Simulation summary

Li2GaAlO4 (C2/m) / r²SCAN / formation energy -2.56 eV atom⁻¹
Mn4TlAs3 (P4/mmm) / r²SCAN / formation energy -0.36 eV atom⁻¹
4Hb-TaSe2 (P63/mmc) / GGA-PBE / formation energy -0.81 eV atom⁻¹
BaPdSn2Sb (I4mm) / r²SCAN / formation energy -0.71 eV atom⁻¹
ReFe4Ru7Ga4 (P-43m) / r²SCAN / formation energy -0.18 eV atom⁻¹
Li2Mn2O5 (P-1) / r²SCAN / formation energy -2.13 eV atom⁻¹
CuInTe2 (Pna21) / GGA-PBE / formation energy -0.26 eV atom⁻¹; vs experiment: CuInTe2 (I-42d): formation enthalpy = -107.1 kJ/mol
rorisite (CaClF) (P4/nmm) / r2SCAN0 / formation energy -3.59 eV atom⁻¹
TaNi2Si2 (I4/mmm) / r²SCAN / formation energy -0.52 eV atom⁻¹
Y2Pt2Pb (P4/mbm) / r²SCAN / formation energy -1.14 eV atom⁻¹
Cr(SO4)F (C2/c) / r2SCAN+U / formation energy -2.04 eV atom⁻¹
Fe3O4 (C2/m) / r2SCAN+U / formation energy -1.63 eV atom⁻¹; vs experiment: Fe3O4 (magnetite, α, Fd-3m): formation enthalpy = -1118.4 kJ/mol (298 K)
Ba2CeF8 (I4/mmm) / r²SCAN / formation energy -4.10 eV atom⁻¹
Ti(SeO3)2 (P21/c) / r²SCAN / formation energy -1.63 eV atom⁻¹
LiBaBi (Pnma) / r2SCAN+rVV10 / formation energy -1.03 eV atom⁻¹
Sr2MnNiSi2 (P4/nmm) / r²SCAN / formation energy -0.46 eV atom⁻¹